DFT results

* NiTaF6 in P4/mmm, P4/mmm order with 33% unlike pairs: hybrid DFT (HSE06) magnetic moment 0.25 μB/atom
* MnO in R-3m: DFT (r2SCAN) magnetic moment 0.00 μB/atom